Simulation summary

zinc-blende InP [F-43m], Si on In's site, charge +1, no free-carrier scattering, 1e20 defects/cm³ | PBEsol (partly with r2SCAN force constants) + T-matrix and Boltzmann transport (remark: the same calculation in r2SCAN missed its lab check on dopants that give free carriers; the defect's scattering is probably a little low) | 300 K lattice thermal conductivity with phonon MFPs boundary-limited to 20 nm: 3.56 W/m·K | 300 K lattice thermal conductivity with phonon MFPs boundary-limited to 100 nm: 7.72 W/m·K | 300 K lattice thermal conductivity with phonon MFPs boundary-limited to 1000 nm: 16.0 W/m·K